Simulation summary

With HSE06, we obtain for Sc$_2$Mg$_3$SiO$_8$ (space group Cm) a mean distance from Sc to its 6 nearest neighbours of 2.144 Å.

Calculations on a (11$\bar{2}$0)-oriented IrBa surface (space group P6$_3$/mmc) (thickness t = 10.9 Å) with r2SCAN yield a work function of 2.2 eV.

With PET-OMat-S (machine-learned potential), we obtain for ZnPd$_2$LaMg (space group I$\bar{4}$m2) an energy of formation of -0.7 eV/atom.

With PBEsol, we obtain for the (110) surface of MgIrZn (space group I4mm) (13.3 Å film) a density of states within about 0.2 eV of the Fermi level of 0.427 states/eV per atom.

With r2SCAN, we obtain for Zn$_2$MgSrF$_8$ (space group Cmmm) a mean electron mass of 0.53 m_e.

Calculations on Cl substituting for N in TaN (space group P-62m) (1 in 18) with r2SCAN-L yield a density of states within about 0.4 eV of the Fermi level of 0.222 states/eV per atom.

Calculations on a (10$\bar{1}$0)-oriented Al$_3$Co$_2$Ti$_3$ surface (space group P$\bar{6}$2m) (thickness t = 17.4 Å) with HSE06 yield a computed band gap of 0.0 eV.

Calculations on the (010) surface of Y6CSe3S2 (space group C2/m) (5.8 Å film) with optB86b-vdW yield a density of states within about 0.2 eV of the Fermi level of 0.780 states/eV per atom.